orthorhombic scandium(III) selenide (001)/cubic cadmium fluoride (110) interface by r²SCAN+rVV10 -> work of separation 1.22 J/m^2, shortest interatomic distance across the interface 2.03 angstrom, interfacial dipole energy 1.44 eV